DFT results

## surface reaction between Al(CH3)2* and MoO2F2* giving Al(CH3)2F* and MoO2F* on molybdenum (110)
harmonic transition-state theory on r2SCAN+rVV10//rev-vdW-DF2 results
remark: the same calculation in rev-vdW-DF2 missed its lab check on barriers; a pose with a barely broken bond is lower; only an estimate, as no saddle converged
log10 of the reverse reaction rate per site in s⁻¹ at unit coverages and 300 °C: 3.0

## Al2O3 in non-crystalline form, reaction Al-O + H2 → Al-H + H-O of one molecule with one Al-O bond, at one 1.79 Å bond picked as typical, with the attacked Al bonded to 5 O, and the leaving O to 3 Al at angles of 121° and 129° to the bond
PBE0-D3(BJ) on r2SCAN+rVV10 geometries results
remark: not checked against measurements; a learned potential made the glass; the search is unsure in glasses with a metal
energy of the molecular precursor state relative to the gas-phase molecule plus the empty glass: 0.90 eV

## a-Ta2O5 slab with 4.7 surface OH per nm², reaction O-H* + Ru(tmm)(CO)3 → O-Ru(CO)3(tmm·H)* (Ru(tmm)(CO)3 = tricarbonyl(trimethylenemethane)ruthenium) at a full inhibitor layer of trimethoxy(propyl)silane (bound by Si(nPr)(OMe)3 + H* → SiC5H13O2* + CH4O; 1.6 per nm²), less one molecule per cell,, 1.27 nm² cell, gas at 10 Pa
transition-state theory on optB88-vdW//r2SCAN+rVV10 results
remark: not checked against measurements; one patch of a glass that a learned potential made; the slab has a lower form; with estimated vibrations
Arrhenius E_a of the reaction from the adsorbed state at 250 °C: 0.98 eV
log10 of the first-order rate constant for reaction of the adsorbed species, in s⁻¹, at 250 °C: 3.4
log10 of the back-reaction rate constant in s⁻¹ at 250 °C: 1.0
log10 of the one-way (forward) rate per site in s⁻¹ at 250 °C, with no reverse reaction: -3.3

## the reaction chain-C6* → CCCC* + C2* on Rh(111), chain-C6: a chain of bare carbon atoms
rev-vdW-DF2 results
remark: this method missed its lab check
barrier height from the adsorbed reactant to the transition state: 1.64 eV